Calculated properties

According to SevenNet-l3i5 (machine-learned potential), AgEu2Mg (#38) (remark: doubtful: it relaxed to a cell whose proportions differ from the given one's by over 8%) has a VRH shear modulus G of 9.04 GPa, an E_Hill of 24.44 GPa, a polycrystalline Poisson's ratio ν (Hill average) of 0.351, a v_L (polycrystal) of 2.626 km s⁻¹, an aggregate shear-wave velocity V_S of 1.257 km s⁻¹ and a Debye temperature derived from elastic moduli of 133.0 K.
According to AM05, OSSb (#139) (-1% strain applied along the [110] axis) (remark: without LO-TO splitting) has a highest Γ-point phonon frequency of 504 1/cm.
At the PBEsol level, BaHfTe3 (#167) shows a calculated energy gap of 0.00 eV.
At the r2SCAN level, Ca2HfZrAs4 (P2/m) shows a cell volume per atom of 22.9 Å³ per atom.